Computed values

| Formula | Space group | Case | Theory | Remark | Result |
|---|---|---|---|---|---|
| ZrTaC2 | R-3m | 1 + 1 superlattice | r²SCAN | - | density of states within about 0.4 eV of the Fermi level 0.261 states/eV per atom; shear modulus (Hill average) 208.4 GPa; Young's modulus (Hill average) 502.2 GPa; Poisson's ratio (Hill average) 0.205; longitudinal speed of sound in a polycrystal 7.396 km/s; transverse speed of sound in a polycrystal 4.508 km/s |
| MnIr<sub>3</sub> | P6<sub>3</sub>/mmc, no. 194 | - | TM | not the ground state | calculated band gap 0.0 eV |
| LiYCu<sub>2</sub>P<sub>2</sub> | P-3m1, no. 164 | - | HSEsol | - | density of states within about 0.4 eV of the Fermi level 0.045 states/eV per atom |
| ZrTiMn2Co2Ga2 | P-4m2 | 1 + 1 superlattice | MACE-MPA-0 (machine-learned potential) | - | formation energy -0.3 eV/atom |